amorphous InGaZnO4 with 6.9 OH per nm², In atom (in C2H7InNO; bonded to O and N, and to 2 O of the surface) of the adsorbed product of the step O-In(NMe2)2* + H2O → O-In(NMe2)(OH)* + HNMe2 (earlier: In(NMe2)3 monomer binds at O-H and loses NMe2 as HNMe2), coverage 0.86 per nm² | PBEsol ΔSCF on r2SCAN+rVV10 geometries (remark: its lab check passed, but had no case like this; one small patch, and a learned potential made the glass; the surface is metastable, as it has a lower form; the product may have lower forms) | ΔEB(In 3d5/2) relative to the substrate line: 0.92 eV